DFT results

crystal  space group  theory  result
orthorhombic Ge2S3  Pnma  HSE06+SOC  conductivity-to-relaxation-time ratio (undoped, a direction, 600 K) 0.00091 ×10¹⁸ per Ω m s; conductivity-to-relaxation-time ratio (undoped, a direction, 900 K) 0.034 ×10¹⁸ per Ω m s; σbb/τ at zero doping and T = 600 K 0.0013 ×10¹⁸ per Ω m s; σbb/τ at zero doping and T = 900 K 0.054 ×10¹⁸ per Ω m s; c-axis electrical conductivity per relaxation time σ/τ of the undoped material at 600 K 0.00058 ×10¹⁸ per Ω m s; c-axis electrical conductivity per relaxation time σ/τ of the undoped material at 900 K 0.023 ×10¹⁸ per Ω m s
HfPtGe  Pnma  HSE06+SOC  intrinsic conductivity normalised by the relaxation time τ at room temperature 16 ×10¹⁸ per Ω m s; intrinsic conductivity normalised by the relaxation time τ at 600 K 19 ×10¹⁸ per Ω m s; intrinsic conductivity normalised by the relaxation time τ at 900 K 25 ×10¹⁸ per Ω m s